Relaxed structures from a DFT study of these cases:
- an O vacancy with added 2 H near the interface of SiO2 on the polar faces of GaN
- an O vacancy near the interface of SiO2 on the polar faces of GaN

They can include metastable forms and reference structures, such as a clean host or a free molecule. Learned potentials proposed many of the starting structures, and made any amorphous part.

A periodic cell (Ga79H8N75O72Si33, charge +2), relaxed in r2SCAN:
267
Lattice="11.4786 0 0 -0.4415 11.4701 0 0.483 -0.349 25.1699" pbc="T T T"
H 4.212 2.636 0.013
N 2.302 8.853 0.343
N 8.55 7.163 0.476
N 5.501 8.085 0.478
N 3.177 5.735 0.608
N 9.457 4.191 0.73
N 6.286 4.958 0.668
N 0.135 6.527 0.7
N 1.93 0.514 0.827
N 10.722 9.605 0.817
N 7.71 10.419 0.802
N 4.556 11.155 0.781
N 10.335 1.197 0.862
N 7.223 1.965 0.868
N 1.028 3.488 0.874
N 4.143 2.72 1.014
Ga 4.117 9.406 1.149
Ga 5.002 6.296 1.252
Ga 1.892 7.105 1.253
Ga 10.291 7.787 1.315
Ga 7.263 8.593 1.301
Ga 1.047 10.145 1.328
Ga 6.701 0.15 1.384
Ga 11.185 4.774 1.417
Ga 8.066 5.429 1.352
Ga 3.744 0.874 1.475
Ga 0.573 1.714 1.514
Ga 9.001 2.42 1.454
Ga 5.915 3.228 1.488
Ga 2.784 3.98 1.469
Ga 9.443 10.917 1.483
N 4.998 6.284 3.203
N 1.913 7.064 3.209
N 7.221 8.548 3.236
N 4.111 9.295 3.185
N 11.172 4.752 3.339
N 8.081 5.506 3.273
N 10.273 7.795 3.258
N 1.045 10.092 3.266
N 6.78 0.15 3.354
N 3.674 0.921 3.414
N 0.591 1.693 3.421
N 8.975 2.455 3.383
N 5.894 3.226 3.4
N 2.788 4.002 3.374
N 9.433 10.863 3.398
Ga 3.242 5.8 3.934
Ga 0.147 6.545 3.937
Ga 5.432 8.062 3.904
Ga 2.378 8.831 3.927
Ga 4.565 11.079 3.944
Ga 1.917 0.398 4.011
Ga 10.301 1.181 4.047
Ga 7.205 1.923 4.019
Ga 4.115 2.706 4.029
Ga 1.022 3.486 4.022
Ga 9.402 4.245 3.995
Ga 6.312 5.023 3.972
Ga 8.525 7.285 3.957
Ga 10.761 9.571 3.961
Ga 7.649 10.342 3.976
N 1.9 0.389 5.943
N 7.188 1.934 5.947
N 1.014 3.472 5.939
N 9.388 4.254 5.925
N 6.315 5.02 5.909
N 3.25 5.781 5.873
N 0.147 6.534 5.885
N 8.522 7.286 5.9
N 5.448 8.053 5.869
N 2.363 8.836 5.881
N 10.763 9.569 5.9
N 7.653 10.328 5.921
N 4.562 11.091 5.912
N 10.299 1.173 5.978
N 4.1 2.713 5.963
Ga 1.928 7.05 6.518
Ga 6.768 0.137 6.569
Ga 3.672 0.899 6.559
Ga 0.606 1.682 6.597
Ga 8.951 2.459 6.562
Ga 5.877 3.233 6.575
Ga 2.77 4.011 6.569
Ga 11.165 4.741 6.557
Ga 8.065 5.518 6.604
Ga 5 6.286 6.581
Ga 10.288 7.802 6.553
Ga 7.201 8.556 6.58
Ga 4.131 9.316 6.569
Ga 1.032 10.085 6.594
Ga 9.427 10.827 6.564
N 1.942 7.044 8.439
N 6.779 0.14 8.522
N 3.657 0.903 8.507
N 0.619 1.672 8.543
N 8.935 2.455 8.482
N 5.86 3.235 8.514
N 2.733 4.016 8.502
N 11.152 4.719 8.491
N 5.003 6.274 8.536
N 10.277 7.797 8.497
N 7.21 8.556 8.538
N 4.142 9.312 8.538
N 9.447 10.813 8.505
N 8.044 5.507 8.562
N 1.03 10.089 8.561
Ga 10.28 1.174 9.042
Ga 0.173 6.523 9.026
Ga 7.175 1.946 9.147
Ga 4.063 2.729 9.073
Ga 4.559 11.13 9.127
Ga 1.924 0.395 9.238
Ga 0.991 3.466 9.206
Ga 9.383 4.221 9.156
Ga 3.231 5.775 9.194
Ga 8.524 7.282 9.211
Ga 5.472 8.027 9.218
Ga 2.353 8.793 9.153
Ga 10.758 9.542 9.222
Ga 7.685 10.342 9.18
Ga 6.274 4.988 9.261
N 10.244 1.181 10.918
N 0.232 6.518 10.893
N 3.995 2.756 10.956
N 7.133 1.949 11.093
N 9.363 4.201 11.096
N 3.239 5.765 11.113
N 2.387 8.793 11.098
N 7.747 10.362 11.125
N 4.544 11.148 11.103
N 0.913 3.434 11.226
N 8.52 7.262 11.185
N 5.493 8.046 11.237
N 10.796 9.481 11.247
N 1.938 0.399 11.3
N 6.22 4.957 11.274
Ga 4.141 9.341 11.492
Ga 11.112 4.841 11.637
Ga 6.804 0.152 11.714
Ga 3.76 1.041 11.747
Ga 0.45 1.576 11.703
Ga 8.927 2.407 11.693
Ga 5.727 3.113 11.732
Ga 10.355 7.595 11.688
Ga 9.543 10.898 11.7
Ga 2.733 4 11.805
Ga 8.022 5.447 11.793
Ga 1.908 6.996 11.805
Ga 7.281 8.61 11.891
Ga 1.097 10.021 11.915
Ga 4.916 6.27 11.989
O 10.629 6.03 13.098
O 10.924 0.274 13.219
O 4.89 2.007 13.209
H 2.76 3.945 13.329
H 1.714 6.908 13.314
O 8.907 1.95 13.45
O 6.174 11.251 13.446
O 8.164 5.319 13.589
O 7.426 8.906 13.688
O 1.436 9.681 13.655
O 4.765 6.413 13.82
Si 9.791 0.886 14.276
Si 9.591 5.561 14.274
Si 7.055 10.313 14.408
Si 4.938 2.365 14.815
O 8.452 11.099 14.801
O 6.022 3.592 14.918
O 3.52 10.585 14.928
O 10.093 4.212 14.992
Si 2.338 9.457 14.951
O 3.081 8.027 15.056
Si 3.904 6.639 15.169
O 3.472 2.829 15.317
O 2.819 5.422 15.35
O 9.609 6.779 15.349
O 10.547 1.638 15.495
O 0.944 3.467 15.687
O 6.068 10.167 15.706
O 5.401 1.136 15.754
Si 10.857 3.164 15.948
Si 2.47 3.95 15.911
Si 4.707 11.011 15.948
O 7.347 5.772 16.104
Si 6.745 4.247 16.211
O 1.454 9.655 16.285
Si 8.486 6.886 16.489
O 4.766 6.717 16.596
O 7.87 3.223 16.748
O 8.107 8.458 16.692
O 10.389 9.861 16.851
O 5.604 4.368 17.366
O 10.326 3.299 17.501
O 2.621 3.998 17.507
Si 0.396 9.602 17.462
Si 8.92 9.612 17.49
O 4.188 10.711 17.468
O 7.983 10.918 17.704
Si 5.24 5.859 17.907
O 9.072 6.457 17.946
Si 8.799 3.148 18.077
O 0.466 8.154 18.223
O 0.778 10.767 18.546
O 6.556 6.347 18.792
O 8.529 1.764 18.87
Si 2.671 4.804 18.874
Si 4.762 -0.18 18.96
Si 7.896 0.29 18.986
O 4.006 5.727 18.957
O 9.293 9.177 19.026
O 3.837 1.147 19.132
O 8.351 4.305 19.141
O 1.376 5.757 19.108
Si 8.107 5.91 19.126
O 6.298 0.289 19.159
Si 0.937 7.265 19.477
O 2.714 3.62 19.973
Si 1.05 -0.209 20.075
O 2.261 7.945 20.146
O 3.888 10.11 20.056
Si 3.004 2.05 20.189
O 1.569 1.298 20.343
Si 9.307 10.083 20.369
O 7.983 11.019 20.364
O 10.542 11.114 20.507
O 8.611 6.526 20.557
O 11.227 7.176 20.603
Si 2.728 9.306 20.869
O 1.468 10.282 21.047
Si 9.78 7.381 21.281
O 3.956 2.093 21.502
O 9.371 8.93 21.497
Ga 6.363 -0.088 22.364
H 2.628 6.243 22.424
O 3.118 8.746 22.421
H 4.568 8.493 22.695
O 9.893 6.854 22.872
O 5.535 8.56 22.877
Si 4.303 2.372 23.019
O 2.443 5.906 23.314
O 5.841 2.818 23.355
O 5.047 5.505 23.422
O 7.219 6.469 23.529
O 0.848 7.928 23.532
O 9.868 2.284 23.588
O 11.323 4.57 23.594
O 7.675 -0.131 23.722
O 1.156 1.238 23.736
O 3.335 3.519 23.715
O 8.696 4.686 23.723
O 3.823 1.013 23.808
O 7.861 8.73 23.814
Si 2.169 8.797 23.805
O 1.732 10.33 23.777
O 9.791 10.635 23.755
Ga 6.536 4.471 23.913
Ga 0.549 6.196 23.945
Si 8.794 6.375 23.949
Si 6.463 7.885 23.951
Ga 10.881 0.843 24.075
Si 10.038 3.76 24.13
Si 3.673 5.059 24.062
Si 8.291 10.262 24.208
Si 2.394 0.371 24.256
H 7.688 1.557 25.015
H 1.517 3.064 25.024
H 11.127 9.326 24.968

A periodic cell (Ga79H8N75O72Si33, charge +2), relaxed in r2SCAN:
267
Lattice="11.4786 0 0 -0.4415 11.4701 0 0.483 -0.349 25.1699" pbc="T T T"
N 2.302 8.876 0.358
N 8.464 7.259 0.497
N 4.602 11.134 0.616
N 9.402 4.228 0.655
N 6.255 4.918 0.69
N 3.229 5.811 0.65
N 0.117 6.53 0.675
N 5.419 8.048 0.686
N 1.899 0.506 0.816
N 1.021 3.513 0.815
N 10.72 9.61 0.806
N 7.729 10.392 0.818
N 10.321 1.223 0.875
N 7.209 1.955 0.867
N 4.131 2.764 0.942
Ga 4.071 9.376 1.246
Ga 8.027 5.467 1.254
Ga 1.868 7.11 1.268
Ga 10.25 7.792 1.281
Ga 7.215 8.594 1.344
Ga 1.026 10.148 1.326
Ga 6.782 0.154 1.416
Ga 3.718 0.933 1.371
Ga 8.99 2.472 1.423
Ga 2.776 4.033 1.401
Ga 11.131 4.774 1.356
Ga 5.025 6.222 1.413
Ga 0.564 1.746 1.498
Ga 5.9 3.225 1.51
Ga 9.459 10.935 1.497
N 8.063 5.527 3.23
N 1.9 7.08 3.22
N 10.255 7.809 3.236
N 4.09 9.345 3.209
N 6.758 0.151 3.344
N 3.685 0.923 3.321
N 2.773 4.018 3.326
N 11.154 4.761 3.294
N 4.992 6.283 3.314
N 7.193 8.57 3.274
N 1.03 10.103 3.262
N 0.589 1.711 3.403
N 8.959 2.472 3.364
N 5.878 3.225 3.414
N 9.422 10.879 3.405
Ga 0.121 6.552 3.916
Ga 8.509 7.287 3.946
Ga 5.42 8.081 3.941
Ga 2.348 8.846 3.942
Ga 1.916 0.413 3.976
Ga 10.293 1.205 4.032
Ga 7.2 1.937 4.016
Ga 4.092 2.719 4
Ga 1.008 3.509 3.992
Ga 9.382 4.271 3.963
Ga 6.33 5.02 3.994
Ga 3.215 5.798 3.955
Ga 10.745 9.577 3.958
Ga 7.644 10.347 3.991
Ga 4.548 11.113 3.974
N 1.899 0.404 5.913
N 7.18 1.939 5.938
N 4.082 2.719 5.938
N 1.004 3.487 5.913
N 9.377 4.268 5.902
N 6.311 5.024 5.924
N 3.231 5.787 5.885
N 0.133 6.545 5.868
N 8.51 7.297 5.893
N 5.429 8.072 5.891
N 2.353 8.85 5.885
N 10.754 9.58 5.894
N 7.641 10.345 5.927
N 4.549 11.111 5.918
N 10.291 1.188 5.963
Ga 8.945 2.476 6.549
Ga 11.153 4.752 6.54
Ga 1.91 7.059 6.518
Ga 10.275 7.813 6.547
Ga 6.761 0.152 6.58
Ga 3.656 0.917 6.565
Ga 0.6 1.697 6.577
Ga 5.863 3.237 6.568
Ga 2.754 4.016 6.566
Ga 8.061 5.529 6.605
Ga 4.989 6.292 6.583
Ga 7.194 8.567 6.585
Ga 4.116 9.332 6.585
Ga 1.02 10.103 6.589
Ga 9.421 10.843 6.56
N 1.933 7.058 8.435
N 6.769 0.151 8.525
N 3.648 0.915 8.506
N 0.613 1.683 8.523
N 8.927 2.467 8.468
N 5.849 3.241 8.505
N 2.723 4.024 8.497
N 11.146 4.728 8.475
N 4.994 6.285 8.536
N 10.269 7.81 8.489
N 7.202 8.568 8.538
N 4.132 9.327 8.545
N 9.441 10.824 8.498
N 8.038 5.519 8.558
N 1.022 10.105 8.554
Ga 10.274 1.187 9.03
Ga 0.164 6.533 9.016
Ga 7.169 1.959 9.145
Ga 4.054 2.741 9.077
Ga 9.378 4.232 9.146
Ga 4.55 11.144 9.137
Ga 1.913 0.409 9.242
Ga 0.981 3.473 9.201
Ga 3.22 5.785 9.19
Ga 8.518 7.294 9.21
Ga 5.464 8.038 9.221
Ga 2.341 8.807 9.157
Ga 10.752 9.554 9.221
Ga 7.679 10.353 9.179
Ga 6.268 4.997 9.254
N 10.238 1.193 10.903
N 0.228 6.529 10.879
N 3.99 2.768 10.956
N 7.129 1.962 11.088
N 9.36 4.212 11.081
N 3.232 5.774 11.107
N 2.38 8.806 11.1
N 7.745 10.374 11.121
N 4.539 11.16 11.11
N 0.905 3.439 11.219
N 8.516 7.273 11.18
N 5.488 8.057 11.237
N 10.794 9.493 11.25
N 1.933 0.412 11.295
N 6.219 4.965 11.262
Ga 4.135 9.352 11.498
Ga 11.11 4.851 11.624
Ga 6.804 0.166 11.713
Ga 0.437 1.58 11.72
Ga 8.925 2.421 11.682
Ga 5.724 3.125 11.734
Ga 10.352 7.602 11.687
Ga 9.542 10.914 11.69
Ga 3.754 1.055 11.753
Ga 2.723 4.009 11.805
Ga 8.02 5.456 11.785
Ga 1.9 7.005 11.8
Ga 7.278 8.621 11.89
Ga 1.096 10.038 11.928
Ga 4.914 6.274 11.979
O 10.629 6.047 13.075
O 10.96 0.327 13.196
O 4.89 2.025 13.205
H 2.743 3.955 13.33
H 1.692 6.921 13.307
O 8.925 1.975 13.44
O 6.198 11.276 13.446
O 8.176 5.314 13.577
O 7.431 8.919 13.683
O 1.453 9.732 13.671
O 4.784 6.371 13.808
Si 9.817 0.918 14.264
Si 9.602 5.573 14.261
Si 7.082 10.334 14.403
Si 4.958 2.392 14.812
O 8.498 11.107 14.761
O 6.048 3.613 14.89
O 3.547 10.606 14.943
O 10.127 4.232 14.973
O 3.131 8.043 14.967
Si 2.373 9.47 14.951
Si 3.925 6.648 15.15
O 3.498 2.862 15.323
O 9.625 6.804 15.316
O 2.829 5.447 15.373
O 10.568 1.663 15.486
O 5.43 1.164 15.744
O 0.969 3.485 15.694
O 6.107 10.201 15.708
Si 10.879 3.189 15.946
Si 2.49 3.97 15.934
Si 4.743 11.04 15.953
O 7.364 5.809 16.07
Si 6.769 4.281 16.182
O 1.519 9.587 16.311
Si 8.51 6.918 16.465
O 4.785 6.76 16.568
O 7.892 3.259 16.725
O 8.162 8.495 16.675
O 10.467 9.868 16.863
O 5.615 4.405 17.325
O 10.342 3.333 17.49
O 2.634 3.999 17.532
Si 0.462 9.585 17.496
Si 8.987 9.633 17.492
O 4.236 10.747 17.471
O 8.064 10.947 17.699
Si 5.26 5.895 17.874
O 9.097 6.466 17.91
Si 8.812 3.176 18.063
O 0.498 8.149 18.287
O 0.881 10.765 18.554
O 6.575 6.388 18.744
O 8.557 1.794 18.852
Si 2.72 4.809 18.898
O 4.034 5.762 18.93
Si 4.851 -0.195 18.979
Si 7.975 0.3 19.004
O 9.359 9.182 19.02
O 8.352 4.334 19.118
Si 8.119 5.939 19.09
O 6.38 0.263 19.18
O 3.94 1.135 19.205
O 1.418 5.744 19.163
Si 0.959 7.247 19.541
O 2.827 3.637 20.01
O 3.979 10.043 20.009
Si 1.151 -0.185 20.078
Si 3.115 2.062 20.249
O 2.272 7.949 20.206
O 1.66 1.328 20.355
Si 9.397 10.095 20.361
O 8.1 11.049 20.356
O 8.593 6.582 20.505
O 10.65 11.107 20.507
O 11.238 7.105 20.653
Si 2.81 9.314 20.856
O 1.594 10.337 21.063
Si 9.773 7.36 21.287
O 9.472 8.938 21.483
O 4.032 2.159 21.583
O 5.265 -0.041 22.433
O 3.23 8.799 22.435
H 2.56 4.985 22.534
Si 4.842 1.477 22.777
H 4.572 8.815 22.812
O 9.721 6.807 22.867
O 4.955 4.568 23.389
O 2.513 5.474 23.374
O 5.444 8.827 23.384
O 6.064 2.27 23.5
O 11.172 4.576 23.497
O 1.002 7.781 23.474
O 9.812 2.253 23.571
O 8.418 4.444 23.583
O 6.996 6.548 23.628
O 7.754 -0.295 23.735
O 1.11 1.248 23.709
O 8.175 8.656 23.789
Si 2.204 8.783 23.781
O 1.728 10.312 23.771
O 9.902 10.652 23.792
O 3.679 1.188 23.931
Ga 6.649 4.021 23.9
Ga 0.586 6.072 23.918
Si 8.534 7.091 23.94
Ga 5.586 10.724 23.884
Si 9.839 3.787 24.007
Ga 10.854 0.898 24.079
Si 4.045 5.647 24.103
Si 5.677 7.373 24.149
Si 2.326 0.378 24.24
Si 8.442 10.174 24.223
H 7.663 1.575 25.012
H 1.474 3.066 24.966
H 11.123 9.377 24.961
H 4.681 2.417 25.097

A periodic cell (Ga79H8N75O72Si33, charge +2), relaxed in r2SCAN:
267
Lattice="11.4786 0 0 -0.4415 11.4701 0 0.483 -0.349 25.1699" pbc="T T T"
N 2.3 8.851 0.359
N 8.461 7.246 0.489
N 4.594 11.118 0.612
N 9.403 4.215 0.661
N 6.25 4.906 0.675
N 3.266 5.782 0.661
N 0.13 6.515 0.68
N 5.422 8.039 0.695
N 1.9 0.494 0.819
N 1.025 3.5 0.814
N 10.718 9.601 0.804
N 7.726 10.378 0.813
N 10.32 1.209 0.871
N 7.209 1.941 0.862
N 4.131 2.745 0.95
Ga 4.062 9.36 1.25
Ga 11.138 4.772 1.35
Ga 8.039 5.461 1.254
Ga 1.869 7.083 1.274
Ga 10.267 7.771 1.26
Ga 7.221 8.58 1.344
Ga 1.025 10.127 1.326
Ga 6.779 0.138 1.411
Ga 3.715 0.914 1.384
Ga 8.994 2.461 1.423
Ga 2.776 4.02 1.407
Ga 5.025 6.215 1.42
Ga 0.561 1.735 1.495
Ga 5.9 3.206 1.511
Ga 9.458 10.92 1.49
N 8.062 5.514 3.225
N 1.908 7.065 3.227
N 10.257 7.795 3.228
N 4.092 9.332 3.211
N 6.758 0.139 3.339
N 3.686 0.909 3.327
N 2.776 4.004 3.331
N 11.156 4.747 3.294
N 5 6.269 3.318
N 7.196 8.558 3.274
N 1.032 10.09 3.262
N 0.59 1.698 3.401
N 8.96 2.458 3.362
N 5.881 3.214 3.41
N 9.422 10.867 3.401
Ga 0.123 6.54 3.912
Ga 8.514 7.277 3.942
Ga 5.424 8.069 3.942
Ga 2.349 8.833 3.945
Ga 1.914 0.399 3.977
Ga 10.294 1.191 4.03
Ga 7.202 1.924 4.014
Ga 4.094 2.707 4.003
Ga 1.008 3.497 3.992
Ga 9.386 4.258 3.96
Ga 6.334 5.008 3.998
Ga 3.219 5.785 3.959
Ga 10.745 9.561 3.952
Ga 7.646 10.335 3.989
Ga 4.55 11.099 3.977
N 1.9 0.392 5.913
N 7.18 1.927 5.937
N 4.084 2.707 5.938
N 1.006 3.475 5.913
N 9.378 4.257 5.899
N 6.314 5.013 5.926
N 3.235 5.775 5.888
N 0.134 6.534 5.866
N 8.511 7.286 5.891
N 5.431 8.062 5.892
N 2.355 8.839 5.887
N 10.754 9.569 5.891
N 7.642 10.334 5.926
N 4.551 11.1 5.92
N 10.292 1.176 5.962
Ga 8.946 2.465 6.547
Ga 11.155 4.741 6.537
Ga 1.911 7.048 6.517
Ga 10.277 7.802 6.545
Ga 6.763 0.14 6.582
Ga 3.656 0.906 6.566
Ga 0.6 1.686 6.576
Ga 5.865 3.226 6.57
Ga 2.755 4.005 6.566
Ga 8.064 5.518 6.604
Ga 4.991 6.281 6.585
Ga 7.196 8.556 6.584
Ga 4.117 9.321 6.587
Ga 1.02 10.092 6.588
Ga 9.422 10.832 6.559
N 1.934 7.049 8.434
N 6.77 0.141 8.526
N 3.649 0.906 8.506
N 0.613 1.673 8.522
N 8.927 2.458 8.466
N 5.85 3.231 8.505
N 2.724 4.014 8.497
N 11.146 4.718 8.472
N 4.995 6.276 8.536
N 10.269 7.801 8.488
N 7.203 8.559 8.538
N 4.133 9.318 8.546
N 9.441 10.815 8.497
N 8.04 5.511 8.557
N 1.022 10.095 8.554
Ga 10.274 1.177 9.029
Ga 0.164 6.524 9.014
Ga 7.17 1.95 9.145
Ga 4.055 2.732 9.077
Ga 9.379 4.222 9.144
Ga 4.551 11.135 9.139
Ga 1.913 0.4 9.242
Ga 0.981 3.463 9.199
Ga 3.22 5.776 9.189
Ga 8.519 7.286 9.211
Ga 5.466 8.029 9.221
Ga 2.341 8.798 9.156
Ga 10.753 9.545 9.221
Ga 7.68 10.344 9.182
Ga 6.269 4.987 9.253
N 10.238 1.185 10.902
N 0.228 6.521 10.876
N 3.991 2.76 10.956
N 7.13 1.954 11.088
N 9.36 4.205 11.079
N 3.231 5.767 11.106
N 2.379 8.799 11.101
N 7.745 10.366 11.125
N 4.54 11.151 11.112
N 0.905 3.431 11.216
N 8.515 7.267 11.181
N 5.489 8.05 11.236
N 1.933 0.406 11.293
N 6.219 4.957 11.26
N 10.795 9.486 11.251
Ga 4.135 9.343 11.499
Ga 11.11 4.843 11.62
Ga 6.803 0.159 11.717
Ga 0.438 1.573 11.719
Ga 8.925 2.414 11.681
Ga 5.725 3.118 11.734
Ga 10.353 7.594 11.685
Ga 9.542 10.907 11.692
Ga 3.754 1.048 11.753
Ga 2.723 4.001 11.803
Ga 8.02 5.449 11.783
Ga 1.899 6.998 11.798
Ga 7.277 8.614 11.897
Ga 1.098 10.032 11.928
Ga 4.915 6.266 11.975
O 10.629 6.039 13.071
O 10.959 0.322 13.196
O 4.893 2.019 13.206
H 2.74 3.946 13.326
H 1.686 6.922 13.305
O 8.925 1.972 13.44
O 6.195 11.276 13.452
O 8.176 5.306 13.573
O 7.417 8.917 13.692
O 1.459 9.749 13.673
O 4.785 6.372 13.802
Si 9.817 0.914 14.265
Si 9.601 5.571 14.256
Si 7.078 10.334 14.411
Si 4.958 2.396 14.811
O 8.497 11.104 14.761
O 6.045 3.62 14.881
O 10.125 4.235 14.975
O 3.131 8.05 14.951
Si 2.378 9.479 14.952
O 3.552 10.615 14.958
Si 3.917 6.651 15.137
O 3.495 2.866 15.312
O 2.818 5.451 15.35
O 9.621 6.811 15.3
O 10.565 1.663 15.486
O 0.966 3.483 15.692
O 6.108 10.214 15.723
O 5.43 1.176 15.754
Si 10.877 3.189 15.945
Si 2.487 3.976 15.921
Si 4.743 11.053 15.97
O 7.356 5.827 16.056
Si 6.766 4.296 16.17
O 1.532 9.59 16.318
Si 8.508 6.931 16.45
O 4.77 6.765 16.56
O 7.892 3.277 16.713
O 8.178 8.512 16.668
O 10.485 9.889 16.866
O 5.613 4.414 17.315
O 10.338 3.334 17.49
O 2.644 4.014 17.515
Si 0.477 9.595 17.504
Si 9.006 9.645 17.49
O 4.231 10.768 17.491
O 8.085 10.961 17.698
Si 5.25 5.902 17.864
O 9.093 6.471 17.893
Si 8.805 3.188 18.056
O 0.497 8.156 18.286
O 0.904 10.774 18.565
O 6.567 6.401 18.727
O 8.539 1.81 18.848
Si 2.716 4.815 18.888
O 4.032 5.768 18.928
Si 4.871 -0.221 19.012
Si 7.993 0.304 19.006
O 9.374 9.194 19.018
O 8.341 4.347 19.109
O 1.404 5.738 19.135
Si 8.11 5.952 19.073
O 6.402 0.228 19.198
O 3.986 1.113 19.303
Si 0.948 7.235 19.533
O 2.846 3.627 19.977
O 4.003 10.002 20.025
Si 1.178 -0.19 20.096
O 2.268 7.93 20.191
Si 3.129 2.076 20.28
O 1.692 1.318 20.405
Si 9.418 10.1 20.365
O 8.134 11.071 20.36
O 8.574 6.603 20.483
O 10.678 11.103 20.523
O 11.221 7.102 20.635
Si 2.816 9.277 20.856
O 1.62 10.32 21.068
Si 9.761 7.36 21.278
O 9.471 8.942 21.484
O 4.059 2.272 21.632
O 5.29 -0.016 22.425
O 3.214 8.749 22.438
H 4.493 4.05 22.614
Si 4.843 1.478 22.79
O 9.677 6.791 22.837
H 4.518 8.771 22.822
O 4.908 4.647 23.272
O 2.501 5.663 23.408
O 5.417 8.802 23.381
O 6.02 2.363 23.49
O 11.19 4.595 23.528
O 0.892 7.845 23.524
O 9.82 2.254 23.577
O 8.455 4.451 23.57
O 6.973 6.5 23.643
O 7.731 -0.316 23.734
O 1.109 1.225 23.711
O 8.132 8.631 23.788
Si 2.168 8.758 23.78
O 1.779 10.313 23.764
O 9.879 10.641 23.782
O 3.679 1.19 23.928
Ga 6.718 4.045 23.934
Ga 0.739 6.038 23.889
Si 8.525 7.068 23.93
Ga 5.567 10.682 23.879
Si 9.879 3.791 24.01
Ga 10.849 0.883 24.075
Si 3.919 5.744 24.099
Si 2.329 0.368 24.248
Si 5.669 7.36 24.166
Si 8.425 10.151 24.216
H 7.677 1.556 25.008
H 1.479 3.067 24.964
H 11.133 9.347 24.956
H 4.675 2.39 25.107
